Calculated properties

1. Ba2IrAgN (space group P4/mmm), neutral N vacancy, 30-atom cell: r2SCAN average outward displacement of the defect's nearest neighbors -0.017 angstrom, largest displacement magnitude among host-lattice atoms 0.072 angstrom
2. Po3Se (space group Im-3m): r²SCAN+SOC (remark: doubtful: it includes the strain energy of another functional's geometry) alloy formation energy referenced to the Pm3̄m phases of polonium and selenium -13.75 meV atom⁻¹
3. MgAg8Sn2 (space group C2/m), (110) surface, 3.9 Å film: vdW-DF2 work function φ 4.38 eV
4. ordered BaSn₀.₂₅Si₀.₇₅Ge (space group P1): PBEsol formation enthalpy -0.49 eV/atom
5. AlIn3O4 (space group Amm2): r2SCAN average nearest-neighbor distance around Al (CN = 4) 1.887 angstrom
6. MgY₃Rh₈ (space group Cm): N12 density of states within about 0.4 eV of the Fermi energy 0.824 states/eV per atom
7. FeZnSn₂O₆ (space group R3), Co_Fe center, 1/4 substitution: HSE12 net spin magnetic moment per cell 15 Bohr magnetons, highest spin magnetic moment among all atomic sites 3.572 Bohr magnetons
8. (010)-oriented LaCrOSe₂ surface (space group C2/m), film 5.8 angstroms in thickness: MACE-MPA-0 (machine-learned potential) E_surf 0.79 J m⁻²
9. Mn5Si3-type Y₅Si₃, Cr_Y center (15-fold site), 1/20 substitution: PBEsol+DMFT largest paramagnetic-state d-shell local moment at long times 4.402 Bohr magnetons, largest instantaneous d-shell magnetic moment 4.482 Bohr magnetons
10. (100)-oriented Fe₃PtNi₂ surface (space group Pmma), film 7.3 angstroms in thickness: BEEF-vdW net spin moment 1.67 Bohr magnetons per atom
11. TbAg₂Si₂ (space group I4/mmm): LDA+U density of states within about 0.2 eV of the Fermi energy 0.213 states/eV per atom, near-EF spin polarization 2.20 %, highest spin magnetic moment among all atomic sites 5.949 Bohr magnetons
12. ordered In₀.₁₂₅Ga₀.₆₂₅Al₀.₂₅Sb (space group P1), Va_Al⁰ center (site 1 of 2), pure-element reservoirs, 32-atom supercell: optB88-vdW (remark: doubtful: it includes the strain energy of another functional's geometry) defect formation energy 1.44 eV